Computed values

alpha-quartz SiO₂ (P3₂21), vacant oxygen site neighboring aluminum at the silicon position, net spin 1 μB at charge 0 and 0 μB at charge -1 by HISS (remark: one charge is never the lowest (negative U); such values missed their lab check) => vertical emission energy if radiative (electron capture at charge 0) 2.33 eV, vertical photoionization energy (electron release from charge -1) 6.53 eV, vertical emission energy if radiative (hole capture at charge -1) 2.44 eV, vertical photoionization energy (hole release from charge 0) 6.64 eV
β-Ga₂O₃ (C2/m), interstitial hydrogen atom neighboring lithium at the gallium position, on the Ga site with 4 O neighbours at a mean 1.84 Å, net spin 2 μB at charge +1 and 1 μB at charge 0 by DD-r2SCAN (remark: such values missed their lab check) => vertical emission energy if radiative (electron capture at charge +1) 2.25 eV, vertical photoionization energy (electron release from charge 0) 5.00 eV
alpha-Al₂O₃, vacant oxygen site neighboring carbon at the aluminum position, net spin 0 μB at charge +1 and 1 μB at charge 0, in a metastable form at charge +1 by HISS (remark: it has rearranged away from the named sites; one charge is never the lowest (negative U); such values missed their lab check) => vertical emission energy if radiative (electron capture at charge +1) 3.00 eV, vertical photoionization energy (electron release from charge 0) 6.78 eV, vertical emission energy if radiative (hole capture at charge 0) 2.67 eV, vertical photoionization energy (hole release from charge +1) 6.45 eV
baddeleyite-type HfO₂, interstitial hydrogen atom neighboring barium at the hafnium position, net spin 1 μB at charge 0 and 0 μB at charge -1, in a metastable form at charge -1 by HISS (remark: one charge is never the lowest (negative U); such values missed their lab check) => vertical emission energy if radiative (electron capture at charge 0) 2.95 eV, vertical photoionization energy (electron release from charge -1) 6.13 eV
Si, substitutional selenium neighboring substitutional sulfur, net spin 1 μB at charge +1 and 0 μB at charge 0 by HSE06 (remark: depends on the cell's size; such energies were too low in their lab check) => vertical emission energy if radiative (electron capture at charge +1) 0.10 eV, vertical photoionization energy (electron release from charge 0) 0.13 eV, vertical emission energy if radiative (hole capture at charge 0) 1.01 eV, vertical photoionization energy (hole release from charge +1) 1.04 eV
bixbyite In₂O₃ (Ia-3), rhodium at the indium position, on the In site with 6 O neighbours at a mean 2.18 Å, net spin 1 μB at charge +1 and 0 μB at charge 0 by DD-r2SCAN (remark: the host also self-traps holes; such values missed their lab check) => vertical emission energy if radiative (hole capture at charge 0) 1.14 eV, vertical photoionization energy (hole release from charge +1) 2.57 eV
4H-SiC, vacant carbon site neighboring boron at the carbon position, on the quasi-cubic site of C and the quasi-cubic site of C, net spin 0 μB at charge +1 and 1 μB at charge 0 by HISS (remark: such values missed their lab check) => vertical emission energy if radiative (electron capture at charge +1) 0.75 eV, vertical photoionization energy (electron release from charge 0) 2.10 eV, vertical emission energy if radiative (hole capture at charge 0) 1.58 eV, vertical photoionization energy (hole release from charge +1) 2.93 eV